DFT results

trigonal AgAlCu (space group P3m1)
functional: LDA
density of states N(E) averaged over approximately E_F ± 0.2 eV: 0.303 states/eV per atom
⟨v_F⟩: 9.114 10⁵ m/s
isotropic shear modulus μ (Hill approximation): 40.70 GPa
Hill Young's modulus E_H: 110.6 GPa
C11: 184.7 GPa
C12: 108.2 GPa

B2 ruthenium monoaluminide, pressurized to 10 GPa
functional: PBEsol
density of states N(E) averaged over approximately E_F ± 0.2 eV: 0.733 states/eV per atom
⟨v_F⟩: 5.953 10⁵ m/s
directionally averaged bare plasma frequency: 8.147 eV
(ρλ)_avg over directions: 5.378 10⁻¹⁶ Ω m²

tetragonal Mo2Ta (space group I4/mmm)
functional: r2SCAN
density of states N(E) averaged over approximately E_F ± 0.2 eV: 0.403 states/eV per atom
⟨v_F⟩: 8.135 10⁵ m/s
isotropic shear modulus μ (Hill approximation): 115.3 GPa
Hill Young's modulus E_H: 300.2 GPa
C11: 452.3 GPa
C12: 152.8 GPa

D022 tantalum trialuminide, ε_biax = -1.2% in the (110) plane
functional: PBE
density of states N(E) averaged over approximately E_F ± 0.2 eV: 0.150 states/eV per atom
⟨v_F⟩: 3.470 10⁵ m/s

In2AlN2As (space group I-4m2)
functional: LDA
density of states N(E) averaged over approximately E_F ± 0.2 eV: 0.121 states/eV per atom

tetragonal As2CaPd2 (space group I4/mmm)
functional: vdW-DF
density of states N(E) averaged over approximately E_F ± 0.2 eV: 0.419 states/eV per atom

D022 niobium trialuminide
functional: PBEsol
density of states N(E) averaged over approximately E_F ± 0.2 eV: 0.133 states/eV per atom
directionally averaged bare plasma frequency: 1.653 eV
basal-plane Drude plasma energy ħω_p: 1.611 eV
ħω_p,c: 1.732 eV
(ρλ)_avg over directions: 73.55 10⁻¹⁶ Ω m²
basal-plane ρλ: 78.22 10⁻¹⁶ Ω m²

TaWC2 (space group P-6m2)
functional: PBE
density of states N(E) averaged over approximately E_F ± 0.2 eV: 0.413 states/eV per atom

rhombohedral Ba2N (dibarium nitride) (space group R-3m), +2.4% biaxial strain in (0001), no Poisson relaxation
functional: PBE
density of states N(E) averaged over approximately E_F ± 0.2 eV: 0.579 states/eV per atom
⟨v_F⟩: 2.889 10⁵ m/s

Heusler Pd2SnY
functional: LAK
density of states N(E) averaged over approximately E_F ± 0.2 eV: 0.489 states/eV per atom
⟨v_F⟩: 5.401 10⁵ m/s

ScNi (space group Pm-3m), at 4 GPa
functional: r2SCAN+rVV10
density of states N(E) averaged over approximately E_F ± 0.2 eV: 0.598 states/eV per atom
⟨v_F⟩: 6.646 10⁵ m/s

B2 ScZn (space group Pm-3m)
functional: rSCAN
density of states N(E) averaged over approximately E_F ± 0.2 eV: 0.741 states/eV per atom
⟨v_F⟩: 4.295 10⁵ m/s

trigonal Ga3Pt2 (space group P-3m1), constrained to the Pt2Al3 lattice
functional: r2SCAN
density of states N(E) averaged over approximately E_F ± 0.2 eV: 0.217 states/eV per atom
directionally averaged bare plasma frequency: 5.591 eV
basal-plane Drude plasma energy ħω_p: 6.168 eV
ħω_p,c: 4.203 eV
(ρλ)_avg over directions: 15.28 10⁻¹⁶ Ω m²
basal-plane ρλ: 12.79 10⁻¹⁶ Ω m²

cubic YSe (yttrium monoselenide) (space group Fm-3m), constrained to the YS lattice
functional: PBE
density of states N(E) averaged over approximately E_F ± 0.2 eV: 0.438 states/eV per atom
⟨v_F⟩: 9.348 10⁵ m/s
directionally averaged bare plasma frequency: 7.005 eV
(ρλ)_avg over directions: 9.777 10⁻¹⁶ Ω m²

body-centered cubic elemental rubidium, ε_biax = +0.8% in the (001) plane
functional: PBEsol
density of states N(E) averaged over approximately E_F ± 0.2 eV: 0.889 states/eV per atom
⟨v_F⟩: 7.311 10⁵ m/s
directionally averaged bare plasma frequency: 3.797 eV
basal-plane Drude plasma energy ħω_p: 3.800 eV
ħω_p,c: 3.789 eV
(ρλ)_avg over directions: 24.92 10⁻¹⁶ Ω m²
expt.: unstrained Rb (Im-3m): plasma energy 3.65 eV (from optical plasma edge, core polarisation neglected)

A15 Mo3Si (space group Pm-3n)
functional: PBE+rVV10L
remark: doubtful
density of states N(E) averaged over approximately E_F ± 0.2 eV: 0.502 states/eV per atom